Computed values

[r2SCAN+SOC] Ga5N4P (space group R3m): atomic volume = 12.9 Å^3/atom